Calculated properties

With RPBE ΔSCF on r²SCAN+rVV10 geometries, we obtain for a surface Ta atom (bonded to H and 10 Ta; level with the adsorbate-free surface's top heavy atom; one of 2 alike) beside reacted MeOH (split into CH3O (on Ta) and H (on Ta)) on bare Ta(110) surface (coverage 0.81 per nm²) (remark: other products may be lower) a binding energy of the Ta 4f7/2 photoemission line (zero at the Fermi level, calibrated using one measured line) of 22.00 eV and a Ta 4f7/2 binding energy shift relative to the substrate peak of 0.44 eV.

Calculations on a surface Ta atom (bonded to 5 N, and to N of the adsorbate; 0.1 Å below the adsorbate-free surface's top heavy atom) beside intact adsorbed N2O on TaN(100) (cubic, clean, distorted) (coverage 0.65 per nm²) with PBEsol ΔSCF on r²SCAN+rVV10 geometries (remark: its lab check passed, but had no case like this; the thin slab distorts; the surface is metastable, as it has a lower form; the slab is probably too thin, so it may be 0.4 eV off; its calibration, in a metal, may not carry over; at best metastable, as a reacted form is lower) yield a binding energy of the Ta 4f7/2 photoemission line (zero at the Fermi level, calibrated using one measured line) of 24.07 eV.

With PBEsol ΔSCF on r²SCAN+rVV10 geometries, we obtain for a Ta atom (in a molecule with no bond to the surface; bonded to 5 N) of intact adsorbed Ta(NMe2)5 on amorphous SiO2 surface at a coverage of 4.1 OH per nm² (coverage 0.69 per nm²) (remark: its lab check passed, but had no case like this; one small patch, and a learned potential made the glass; the surface is metastable, as it has a lower form; its calibration, in a metal, may not carry over; at best metastable, as a reacted form is lower; less sure for a transition metal in a compound) a Ta 4f7/2 core-level binding energy (CLBE, from the surface's pre-adsorption vacuum level, aligned to one measured peak) of 28.94 eV.